First-principles data

## clean TiN(100), reaction phenol → C6H5O* + H* (by C-H scission, with the H going to the surface's N), slab cell with a surface area of 1.16 nm²
rev-vdW-DF2//r2SCAN+rVV10 results
remark: not checked against measurements
reaction energy (from the separated reactants to the adsorbed products): 0.22 eV

## monoclinic ZrO2(-111), hydroxylated (4.5 bridging OH per nm²), reaction O-H* + MoO2Cl2 → O-MoO2Cl* + HCl at a full inhibitor layer of trimethoxy(propyl)silane (bound by Si(nPr)(OMe)3 + H* → SiC5H13O2* + CH4O; 2.3 per nm²), less one molecule per cell,, 10 Pa gas pressure, 1.33 nm² cell
transition-state theory on rev-vdW-DF2//r2SCAN+rVV10 results
remark: not checked against measurements; an unconfirmed saddle; with estimated vibrations
Arrhenius activation energy of the reaction from the adsorbed state (400 °C): 0.49 eV
log10 of the rate constant of the reaction from the adsorbed state in s⁻¹ (400 °C): 9.5
log10 of the reverse rate constant in s⁻¹ (400 °C): 8.4
log10 of the reaction probability per collision (400 °C): 0.0

## the gas-phase reaction Bi(NEt2)3 + NH3 → Bi(NH2)(NEt2)2 + HNEt2
transition-state theory on PBE0-D3(BJ) results
remark: not checked against measurements; the barrier from the reactants' complex may be much higher
log10 of the rate per molecule in s⁻¹ under 100 Pa of the co-reactant (200 °C): -3.4
log10 of the rate per molecule in s⁻¹ under 100 Pa of the co-reactant (300 °C): -2.5
log10 of the rate per molecule in s⁻¹ under 100 Pa of the co-reactant (400 °C): -1.7

## low-density a-InGaZnO4 (5.24 g/cm³) with interstitial O, at a site where it rests at charge 0 as a peroxide ion, with O bonded to Zn at 1.96 Å, Zn at 2.10 Å, In at 2.23 Å, and O bonded to Zn at 2.01 Å, In at 2.32 Å, Fermi level at the conduction band minimum, against ½O2
DD-PBE0 results
remark: a learned potential made the glass; not checked against measurements, and a related check on crystals missed; one site in one model
formation energy (charge 0): 0.85 eV
formation energy (charge -2): -2.06 eV

## PtSi [Pnma, No. 62], free-standing (010) slab, 0.72 nm thick,, 4 ML, T = 300 K, I ∥ [100]
RPBE on rescaled r2SCAN geometries results
remark: not checked against measurements
ballistic conductance per width: 4.67 G₀/nm
ballistic conductance per cross-sectional area: 0.496 ×10¹⁵ S/m²
ratio to the bulk's ballistic conductance per area: 1.14
ratio to the bulk's conductivity (at the same constant relaxation time): 0.663

## amorphous multicomponent oxide with In, Ga and Zn cations in a mole ratio of 5:1:3, O atom (neighbours Ga at 1.84 Å (which has 3 O), Zn at 2.03 Å (4 O), Zn at 2.11 Å (4 O), In at 2.32 Å (5 O); 2.86 Å from the defect) at an O vacancy (charge +1; the missing O was bonded to 2 In, 1 Ga and 1 Zn; nearest metals Ga at 2.1 Å, In at 2.2 Å, In at 2.5 Å, Zn at 2.5 Å and In at 3.5 Å)
LAK on r2SCAN geometries results
remark: not checked against measurements; a learned potential made the glass; the structure isn't a minimum in HSE06; it may ionize in a larger cell; this form is never the stable one in HSE06
isotropic ¹⁷O hyperfine coupling: -67.0 MHz
principal ¹⁷O hyperfine value (smallest in size): -57.0 MHz
principal ¹⁷O hyperfine value (middle in size): -57.1 MHz
principal ¹⁷O hyperfine value (largest in size): -86.8 MHz

## bare Ru(0001), reaction MoCl4* → MoCl3* + Cl* (further dissociation; following MoCl5 → MoCl4* + Cl*; the grafted Mo is bonded to one Ru of the surface), 1.01 nm² cell
r2SCAN+rVV10 results
zero-point correction to the activation barrier: -0.02 eV

## layer-ordered yttrium-substituted ZrO2 in the polar oIII phase (Pca2_1, 12.5 cat.% dopant filling consecutive cation planes in turn normal to a, compensated by V_O on 3.12% of the O sublattice), zero stress, Zr28Y4O62 supercell, homogeneous polarization switching via the tetragonal phase
r2SCAN+rVV10 results
remark: this method missed its lab check; the polar phase is strongly distorted; includes an atom's hop to another site; real films switch at far lower fields
intrinsic coercive field from the path's steepest slope (forward): 7.1 MV/cm
intrinsic coercive field from the path's steepest slope (backward): 6.8 MV/cm

## wurtzite GaN containing 4.17 at.% boron relative to total cations, stress-free, single Ga46B2N48 special quasirandom structure, collective polarization reversal through the hexagonal-BN-like intermediate
r2SCAN+rVV10 results
remark: not checked against measurements
switching barrier: 472.4 meV per formula unit
energy of the reversed state relative to the start, with the dopants left in place: 0.0 meV per formula unit

## the aqueous cleavage of the W-O bond of WO2(OH)-OWO2OH (a cluster model of WO3) by H2O2 (keeping its O-O bond), 3 further explicit waters, etchant at 1 mol/L, a path on which the metal first binds the new group
ωB97M-V/SMD//B3LYP-D4 results
remark: this method missed its lab check; includes the metal's uptake of water; the metal may hold too few waters; forms with a further bridge, which can be much lower, were left out
electronic energy of the product complex relative to the separated reactants: -60.0 kJ/mol

## gas-phase reaction Si3H8 → SiH(SiH3)2 + H
a collision-limit estimate on r2SCAN-D4//PBE0-D3(BJ) results
remark: not checked against measurements
log10 of an upper bound on the high-pressure rate constant in s⁻¹ (200 °C): -20.8
log10 of an upper bound on the high-pressure rate constant in s⁻¹ (300 °C): -14.2
log10 of an upper bound on the high-pressure rate constant in s⁻¹ (400 °C): -9.6

## one Ru atom adsorbed on two Pd monolayers grown pseudomorphically on W(110)
r2SCAN+rVV10 results
remark: the adatom is metastable, as it's lower once it enters or rearranges the surface; the added element's arrangement is assumed
energy change on exchange with a surface atom: -0.142 eV

## LuTl3 [Pm-3m, No. 221], geometry optimized at the r²SCAN level
r2SCAN + Boltzmann transport with a constant mean free path results
remark: not checked against measurements
transverse orbital magnetoresistance Δρ/ρ (averaged over three axes, with field times mean free path at 100 T nm): 3.1 %
transverse orbital magnetoresistance Δρ/ρ (averaged over three axes, with field times mean free path at 1000 T nm): 57 %
longitudinal orbital magnetoresistance Δρ/ρ (averaged over three axes, with field times mean free path at 100 T nm): 1.7 %
longitudinal orbital magnetoresistance Δρ/ρ (averaged over three axes, with field times mean free path at 1000 T nm): 30 %

## a-MoO3 with 4.1 OH/nm² (Mo native oxide model), reaction O-H* + MoOCl4 → O-MoCl4(OH)*, 10 Pa gas pressure, 1.46 nm² cell
transition-state theory on ωB97M-V//r2SCAN+rVV10 results
remark: r2SCAN+rVV10 missed its lab check on sticking probabilities; an upper limit; from a constrained structure, not a true saddle; one patch of a glass that a learned potential made; the product can fall back, so it assumes a further step that takes 1 s; with estimated vibrations
log10 of the net rate per site in s⁻¹, ignoring competing reactions (150 °C): -17.1
log10 of the net rate per site in s⁻¹, ignoring competing reactions (250 °C): -16.5
log10 of the net rate per site in s⁻¹, ignoring competing reactions (350 °C): -16.0
log10 of the net rate per site in s⁻¹, ignoring competing reactions (450 °C): -15.7

## r-TiO2 (rutile phase), (110) film strained 25% of the way to the lattice of WO2, space group Imma, the ideal rutile cell's axes a ≤ b
LDA results
remark: the same calculation in PBEsol on the r2SCAN+rVV10 structure missed its lab check
optical permittivity along a: 7.17
optical permittivity along b: 7.17
optical permittivity along c: 8.79

## gaseous AuCl(CNMe), name: chloro(methyl isocyanide)gold
ωB97X-D3(BJ) results
Hirshfeld charge on the Au atom: 0.20 e
Hirshfeld charge on the Cl atom: -0.39 e
Hirshfeld charge on the methyl isocyanide ligand: 0.19 e

## MoSi2 [I4/mmm, No. 139], interstitial sulfur
RPBE + defect scattering theory results
remark: not checked against measurements; only the initial slope, as a whole at.% may add far less; may not be converged with the cell's size; a host atom left its site as it relaxed
residual resistivity in the dilute limit (averaged over directions): 204 μΩ cm per at.%

## porous organosilicate glass (SiCOH) with two methyl groups to three Si (modelled as Si27C18O45H54), one NH3 molecule, at one cell's bottleneck, centred 2.65 Å from the nearest atom of the undisturbed glass, closest contact N to H 2.60 Å
r2SCAN on r2SCAN+rVV10 geometries results
remark: not checked against measurements; the glass is a bond-switching model
barrier to permeation (highest point of the easiest path through the glass, relative to the free gas): -0.13 eV
barrier to diffusion (highest point of the easiest path through the glass, relative to the lowest site): 0.09 eV

## charge-compensated Y/Si co-doped polar orthorhombic HfO2 (Pca2_1) with Y on 6.25% and Si on 3.12% of cation sites and vacancies on 1.56% of O sites, fully relaxed, one Hf29Y2SiO63 special quasirandom structure (SQS), single-domain, x_1 along the long axis and x_3 along P, with P referenced to fluorite
r2SCAN+rVV10 results
clamped-ion piezoelectric constant e33: 0.57 C/m²
internal-strain part of the piezoelectric constant e33: -1.42 C/m²
clamped-ion elastic constant C33: 450 GPa

## amorphous In-Ga-Zn oxide (In:Ga:Zn = 1:1:2), O atom (bonded to 1 In, 1 Ga and 2 Zn; to 1 In, 1 Ga and 1 Zn without the defect; 3.74 Å from the defect) at an O vacancy holding two H (charge 0; as two H on metals; the missing O was bonded to 2 In and 2 Zn; nearest metals Zn at 2.1 Å, Zn at 2.2 Å, In at 2.2 Å, In at 2.5 Å and Zn at 3.5 Å)
LAK on r2SCAN geometries results
remark: such values missed their lab check; a learned potential made the glass; the sign means little, as η is near 1
quadrupole coupling C_Q of ¹⁷O: 2.47 MHz

## dissociative electron ionisation of an isolated SiH3(NiPr2) molecule into SiH2(NiPr2)⁺, atomic hydrogen and 2 outgoing electrons
B2GP-PLYP-D3(BJ)//ωB97X-D3(BJ) results
remark: not checked against measurements
thermochemical threshold energy at 0 K: 9.58 eV

## AlCl* → Al* + Cl* on NiAl(110) (Al/Ni termination)
harmonic transition-state theory on r2SCAN+rVV10//rev-vdW-DF2 results
remark: the same calculation in rev-vdW-DF2 missed its lab check on barriers; the saddle has no imaginary mode on a rigid slab
log10 of the forward rate constant in s⁻¹ (200 °C): -1.3
log10 of the forward rate constant in s⁻¹ (300 °C): 1.1
log10 of the forward rate constant in s⁻¹ (400 °C): 2.7
log10 of the backward rate constant in s⁻¹ (300 °C, per site at unit coverages): 11.6
log10 of the reaction probability per collision from the gas (300 °C): 0.0

## Sc in place of Al at the 180° domain wall on (21-30) in wurtzite AlN, an IDB* with a kink every 2½ cells, whose step moves those kinks, charge 0, one defect per 82 Å² of wall
PBEsol on r2SCAN+rVV10 geometries results
remark: not checked against measurements
binding energy to the wall (positive if they attract): 0.085 eV
size of its energy difference between the two domains: 0.000 eV

## Ir [Fm-3m, No. 225], pulled along [111] under a steady isostatic pressure of 4 GPa, otherwise free to deform, stress and strain zeroed after pressurization
r2SCAN results
remark: past the first instability in r2SCAN
distance between the Ir-Ir neighbours that the load stretches most (at 10% tensile strain): 2.879 Å
distance between the Ir-Ir neighbours that the load stretches most (at 12.5% tensile strain): 2.923 Å
distance between the Ir-Ir neighbours that the load stretches most (at 15% tensile strain): 2.967 Å
distance between the Ir-Ir neighbours that the load stretches most (at 17.5% tensile strain): 3.012 Å
distance between the Ir-Ir neighbours that the load stretches most (at 20% tensile strain): 3.058 Å
distance between the Ir-Ir neighbours that the load stretches most (at 22.5% tensile strain): 3.104 Å